Computed values

formula	symmetry	system	theory	remark	result
monoclinic In1 Nb1 O4	P2/c, monoclinic	+4.5% shear strain between [100] and [010]	HSE06+BSE	-	binding energy of the lowest direct exciton 0.570 eV; energy of the lowest bright exciton 4.569 eV; refractive index at 589 nm with excitons 2.297
cubic Au1 Mg1 Zn1 Zr1	F4̄3m, cubic	on the lattice of MgZrAuAg	WC	without LO-TO splitting	top optical phonon 240 cm-1